First-principles data

[r2SCAN] La2Pd3Si3 (space group Pmmn, #59): electrons per atom (filled shells, La 5d) = 2.1, band centre from the Fermi level (filled shells, La 5d) = -2.52 eV, electrons per atom (filled shells, La 4f) = 0.2, band centre from the Fermi level (filled shells, La 4f) = -2.00 eV, electrons per atom (filled shells, Pd 4d) = 9.2, band centre from the Fermi level (filled shells, Pd 4d) = -3.73 eV
[r2SCAN] NbFe4Pt (space group F-43m): electrons per atom (filled shells, Nb 4d) = 4.3, band centre from the Fermi level (filled shells, Nb 4d) = -2.74 eV, electrons per atom (filled shells, Fe 3d) = 6.8, band centre from the Fermi level (filled shells, Fe 3d) = -2.62 eV, electrons per atom (filled shells, Pt 5d) = 8.9, band centre from the Fermi level (filled shells, Pt 5d) = -3.79 eV
[r2SCAN] Ta2FeAl3 (space group P63/mmc, #194): electrons per atom (filled shells, Ta 5d) = 4.1, band centre from the Fermi level (filled shells, Ta 5d) = -2.07 eV, electrons per atom (filled shells, Fe 3d) = 6.8, band centre from the Fermi level (filled shells, Fe 3d) = -2.36 eV, electrons per atom (filled shells, Al 3p) = 2.4, band centre from the Fermi level (filled shells, Al 3p) = -3.94 eV
[r2SCAN+rVV10] BaAg2GeTeS3 (space group P1, #1): electrons per atom (filled shells, Ag 4d) = 9.8, band centre from the valence band top (filled shells, Ag 4d) = -4.26 eV, electrons per atom (filled shells, Ba 5p) = 6.0, band centre from the valence band top (filled shells, Ba 5p) = -13.62 eV, electrons per atom (filled shells, Ge 4s) = 1.2, band centre from the valence band top (filled shells, Ge 4s) = -10.96 eV